DFT results

Q: What does PET-MAD-S 1.6 (machine-learned potential) give for AlBN<sub>2</sub> [R3m] ((0001)-plane biaxial strain: -0.5%)?
A: The lowest optical phonon frequency at Γ (imaginary shown as negative) is 318.6 cm^-1.

Q: What does r2SCAN+D3(BJ) give for Ba<sub>2</sub>P [R-3m] (remark: doubtful)?
A: The ΔH<sub>f</sub> is -1.0 eV atom⁻¹.

Task: estimate the DFT (PBEsol) result for TiHf<sub>2</sub>SiO<sub>8</sub> [I-4m2] (+3.6% shear, axes [110] and [001]) (remark: without LO-TO splitting).
Answer: highest-frequency Γ mode without LO–TO splitting 963 cm^-1

Q: What does PET-OMAD-S+D3(BJ) (machine-learned potential) give for YSc5GaN7 [Cm] (remark: without LO-TO splitting)?
A: The highest-frequency Γ mode without LO–TO splitting is 667 cm^-1.